r2SCAN+rVV10 with HSE06 band edges predicts that the ZrSiTe–1L antimonene interface (remark: this method failed a lab check: a barrier's change between two contacts, against spectra) has a barrier height ΦBn of 1.421 eV and a barrier height ΦBp of 0.048 eV.
r2SCAN+rVV10 predicts that cubic BP(110) with a hexagonal ScAl3C3(10-12) overlayer has an interface separation energy of 2.31 J/m2, a minimum distance across the interface d_min of 1.66 Å and an interface dipole barrier of -1.47 eV.